Simulation summary

formula; symmetry; functional; lowest zone-centre optic mode frequency (negative when imaginary) [cm⁻¹]
CTe2; Pa-3, No. 205; HSE06+D3; 12.43